Within LC-ωPBE-D3(BJ)/SMD//B3LYP-D4, the aqueous cleavage of the Si-O bond of Si(OH)2F-OH by HF2⁻ with NH4⁺ (associative reaction path, 1 M etchant as a preformed complex, 3 added explicit waters) (remark: this method missed its lab check) is found to have a Gibbs free energy of association of the separated reactants into the reactant complex at 25 °C of 5.6 kJ mol⁻¹, a Gibbs energy of activation for TS1 measured from the separated reactants (Si-F formation and H transfer, 25 °C) of 35.1 kJ mol⁻¹, a Gibbs energy change from the separated reactants to the first intermediate (adduct) at 25 °C of 10.2 kJ mol⁻¹, a G_rel of intermediate 2 (adduct, 25 °C, reference: reactants at infinite separation) of 21.3 kJ mol⁻¹, a Gibbs free energy change from the isolated reactants to transition state 3 (silicon–oxygen bond scission) at 25 °C of 34.7 kJ mol⁻¹ and a ΔGPC relative to isolated reactants (T = 25 °C) of -6.4 kJ mol⁻¹.

Within PBE0-D3(BJ)/SMD//B3LYP-D4, aq. H₂SO₅ oxidation of SiH₃-GeH₃ (Si-Ge bond, SiGe cluster model) (extra explicit H2O: 3, etchant: 1 M and preassociated, oxidation: single-step) (remark: this method missed its lab check) is found to have a Gibbs free energy of association of the separated reactants into the reactant complex at 25 °C of 27.9 kJ mol⁻¹, a ΔG‡ relative to separated reactants for Si-O bond formation, Ge-O bond formation, Si-Ge bond breaking, O-O bond breaking and 2 H transfers, 25 °C of 117.3 kJ mol⁻¹ and a ΔGPC relative to isolated reactants (T = 25 °C) of -406.4 kJ mol⁻¹.

Within ωB97M-V/C-PCM//B3LYP-D4, H₃PO₄-mediated Al–Sb bond scission in the AlSb model cluster AlCl₂(H₂O)-SbH₂ in water (microsolvated by 3 extra waters, 1 mol/L etchant, metal binds the entering ligand first) (remark: this method missed its lab check; includes the metal's uptake of water; the metal may hold too few waters) is found to have a Gibbs free energy of association of the separated reactants into the reactant complex at 25 °C of -1.8 kJ mol⁻¹, a Gibbs energy of activation for TS1 measured from the separated reactants (Al-O formation and H transfer, 25 °C) of 20.1 kJ mol⁻¹, a Gibbs free energy change from the separated reactants to the bond-intact intermediate bearing a new non-water ligand on the metal center at 25 °C of -38.4 kJ mol⁻¹, a Gibbs free energy of TS2 (Al–Sb bond cleavage with 2 H transfers) relative to the separated reactants at 25 °C of -6.3 kJ mol⁻¹ and a ΔGPC relative to isolated reactants (T = 25 °C) of -121.1 kJ mol⁻¹.

the aqueous cleavage of the Ti-N bond of Ti(OOH)(OH)2-NHTi(OH)3 (a cluster model of titanium nitride in peroxide) by H3PO4 (microsolvated by 3 extra waters, 1 mol/L etchant, metal binds the entering ligand first) was studied in r2SCAN-D4/SMD//B3LYP-D4 (remark: this method missed its lab check; includes the metal's uptake of water; the metal may hold too few waters; forms with a further bridge, which can be much lower, were left out), where its Gibbs free energy of association of the separated reactants into the reactant complex at 25 °C equals -45.5 kJ mol⁻¹, its G_rel of the 1st TS (forming Ti–O bond, 25 °C, zero at separated reactants) equals 1.9 kJ mol⁻¹, its Gibbs free energy change from the separated reactants to the bond-intact intermediate bearing a new non-water ligand on the metal center at 25 °C equals -49.9 kJ mol⁻¹, its ΔG(separated reactants → TS2) for Ti–N bond cleavage with transfer of hydrogen at 25 °C equals -26.5 kJ mol⁻¹ and its ΔGPC relative to isolated reactants (T = 25 °C) equals -141.2 kJ mol⁻¹.